According to r2SCAN + a Boltzmann size-effect model, ε-Au3In ((101) top surface, current along [010], single crystal with fully diffuse surfaces, with the a axis shorter than b) (remark: not checked against measurements; its bulk resistivity comes from a calculation that missed its lab check) has an electrical resistivity as a 5 nm thin film at 295 K of 21.9 μΩ-cm, an electrical resistivity as a 10 nm thin film at 295 K of 17.0 μΩ-cm and an electrical resistivity as a 20 nm thin film at 295 K of 14.4 μΩ-cm. At the optB88-vdW//rev-vdW-DF2 level, bond cleavage in MoO2(NH2)Br* yielding MoO2(NH)Br* and H* on the Mo/N-terminated (001) facet of β-phase Mo2N (remark: this method puts whole depositions too far uphill; the program warned about an electronic state) shows a ΔE_rxn (species adsorbed separately) of 0.46 eV. At the r2SCAN molecular dynamics level, the recoil ejection of SiF2 from the surface of α-quartz SiO2(0001) with 9.7 geminal silanols per nm², then modified (OH replaced by F: 6.3 per nm²) (kick along the outward normal to the group SiF2 as a whole, which has 2 Si-O bonds to the surface and whose Si lies 1.28 Å below the highest atom, 1.44 nm² cell at 0 K, one trajectory after a recoil of 17.77 eV) (remark: may be off, as the trajectory didn't conserve energy well) shows a kinetic energy of the SiF2 centre-of-mass motion normal to the surface after 278.23 fs of 0.19 eV and a kinetic energy of the SiF2 centre-of-mass motion normal to the surface after 344.23 fs of 0.37 eV. At the DFT-PBEsol level, co-substituted orthorhombic Hf0.5Zr0.5O2 (space group Pbcn, No. 60) with 12.5% Nb occupancy of the cation sites and 6.25% N occupancy of the anion sites (stress-free, one quasi-random Hf14Zr14Nb4O60N4 cell) (remark: not checked against measurements) shows a pseudocubic short-axis length of 4.926 Å, an intermediate pseudocubic lattice constant of 5.177 Å and a pseudocubic long-axis length of 5.697 Å.